We ran RPBE//rev-vdW-DF2 on the reaction Si3H8* → SiH3SiH2* + SiH3* on Si-terminated MnP-type RhSi(011) (axes b < a < c) precovered with 4.4 CH2CHCH2 per nm² (1.58 nm² cell) (remark: no saddle, and the path may rise further) and found that its maximum energy along the proposed reaction path, relative to the gas-phase reactant is 3.25 eV.
When the reaction BH3* → BH2* + H* on Ir(111) precovered with 3.1 acac per nm² (1.61 nm² cell, acac: acetylacetonate) is calculated with RPBE//rev-vdW-DF2 (remark: the layer has a lower arrangement that the search missed; the search may have missed a lower arrangement of the layer; any barrier to entering the layer is left out; no saddle was found on the path; further bonds break past the saddle; the top lies below the separated reactants or products), the maximum energy along the proposed reaction path, relative to the gas-phase reactant is -1.60 eV.
When RhCl(PF3)2* → RhCl(PF3)* + PF3* on Rh(211) precovered with 4.5 Si atoms/nm² (slab cell with a surface area of 1.78 nm²) is calculated with optB88-vdW//rev-vdW-DF2 (remark: the same calculation in rev-vdW-DF2 missed its lab check on clean surfaces' barriers; no saddle, as the path falls straight to the products; further bonds break past the saddle), the maximum energy along the proposed reaction path, relative to the gas-phase reactant is -4.16 eV.
We ran r²SCAN+rVV10//rev-vdW-DF2 on HCOOH(ads) → COOH(ads) + H(ads) on Ru(0001) at a C2H5 precoverage of 4.9 nm⁻² (slab cell with a surface area of 1.02 nm²) (remark: the same calculation in rev-vdW-DF2 missed its lab check on clean surfaces' barriers; the layer has a lower arrangement that the search missed; the search may have missed a lower arrangement of the layer; the barrier may be far too high, as the top wasn't joined to the reactant; any barrier to entering the layer is left out; no saddle, as the path falls straight to the products) and found that its maximum energy along the proposed reaction path, relative to the gas-phase reactant is -0.73 eV.
We ran r²SCAN+rVV10//rev-vdW-DF2 on the reaction SiH3N(CH3)2* → SiH2N(CH3)2* + H* on Si-terminated TaSi2(10-12) precovered with 3.9 N(CH3)2 per nm² (slab cell with a surface area of 1.53 nm²) (remark: the same calculation in rev-vdW-DF2 missed its lab check on clean surfaces' barriers; the layer rearranges into a higher form than its reference, and a lower one may exist; any barrier to entering the layer is left out; no saddle, as the path falls straight to the products; the top lies below the separated reactants or products) and found that its maximum energy along the proposed reaction path, relative to the gas-phase reactant is -0.57 eV.
When the reaction SiH2Cl2* → SiHCl2* + H* on Si-terminated NbSi2(10-12) precovered with 7.8 CH3 per nm² (1.53 nm² cell) is calculated with optB88-vdW//rev-vdW-DF2 (remark: the same calculation in rev-vdW-DF2 missed its lab check on clean surfaces' barriers; the surface itself rearranges; the layer rearranges into a higher form than its reference, and a lower one may exist; may include a further rebuilding of the surface; the barrier may be far too high, as the top wasn't joined to the reactant; any barrier to entering the layer is left out; no saddle, as the path falls straight to the products), the maximum energy along the proposed reaction path, relative to the gas-phase reactant is 0.54 eV.